We ran r2SCAN+rVV10 on SiO2 (Cc) and found that its total magnetic moment per atom is 0.00 μB/atom.

We ran r2SCAN meta-GGA on Na2Nb4O11 (Cmm2) and found that its formation energy from the elements is -2.79 eV/atom.

When orthorhombic Ac1 La1 O2 Te1 (No. 63) is calculated with HSE06 hybrid DFT, the formation energy from the elements is -3.16 eV/atom.

When vacancy-ordered double perovskite K2PdCl6 is calculated with r2SCAN+rVV10, the total magnetic moment per atom is 0.00 μB/atom.